Computed values

Calculations on a neutral Sb-site vacancy (V$_\text{Sb}$) (site 3 of 3) in Ca$_2$RhNi$_3$Sb$_4$ (P-4m2) (30-atom cell, from the pure elements) with MS-PBEl (remark: doubtful: it includes the strain energy of another functional's geometry) yield an E$_{form}$ of 3.21 eV.
With SevenNet-l3i5 (machine-learned potential), we obtain for a neutral Ti-on-Ta antisite in Sr2TiTaO6 (Fm-3m) (40-atom cell, from the pure elements) an E$_{form}$ of -1.17 eV.
Calculations on a neutral Ti-site vacancy (V$_\text{Ti}$) (site 1 of 2) in Nb$_2$Ti$_3$C$_5$ (R-3m) (40-atom cell, from the pure elements) with r²SCAN (remark: doubtful: the cell's symmetry or starting geometry may have kept it from a lower structure) yield an E$_{form}$ of 7.82 eV.
Calculations on a neutral Te interstitial (Te$_\text{i}$) in MgHg$_6$Te$_7$ (Cm) (42-atom cell, from the pure elements) with PBEsol yield an E$_{form}$ of 1.19 eV.
Calculations on a neutral H-site vacancy (V$_\text{H}$) in K$_2$NaRhH$_6$ (P-3m1) (30-atom cell, from the pure elements) with r²SCAN yield an E$_{form}$ of 1.37 eV.
With r²SCAN, we obtain for a neutral Mg-on-Zn antisite in Mg2Cd2ZnTe5 (Cm) (40-atom cell, from the pure elements) an E$_{form}$ of -1.11 eV.
Calculations on a neutral Se antisite on the Te site (Se$_\text{Te}$) in TiPtSe$_3$Te (P3m1) (24-atom cell, from the pure elements) with optB86b-vdW (remark: doubtful: it includes the strain energy of another functional's geometry) yield an E$_{form}$ of -0.23 eV.
Calculations on a neutral O-site vacancy (V$_\text{O}$) (site 6 of 6) in CdZn$_5$O$_6$ (Cm) (24-atom cell, from the pure elements) with PBEsol+D3(BJ) (remark: doubtful: it includes the strain energy of another functional's geometry) yield an E$_{form}$ of 4.56 eV.
With r²SCAN, we obtain for a neutral N antisite on the Hf site (N$_\text{Hf}$) in HfMoN$_2$ (P-6m2) (32-atom cell, from the pure elements) an E$_{form}$ of 10.21 eV.
Calculations on neutral interstitial O (O$_\text{i}$) in SrMg$_4$La (F-43m) (24-atom cell, from the pure elements) with PBEsol yield an E$_{form}$ of -4.79 eV.
Calculations on a neutral In interstitial (In$_\text{i}$) in In$_6$GaN$_7$ (Imm2) (28-atom cell, from the pure elements) with SevenNet-0 (machine-learned potential) yield an E$_{form}$ of 4.13 eV.
With HSE06, we obtain for a neutral O vacancy in LiSr2AgO4 (P4/mmm) (32-atom cell, from the pure elements) (remark: doubtful: it includes the strain energy of another functional's geometry) an E$_{form}$ of 1.72 eV.